DFT results

1. Ti3V2CN4 (space group R-3m): GFN1-xTB (tight binding) cell volume per atom 8.5 Å^3/atom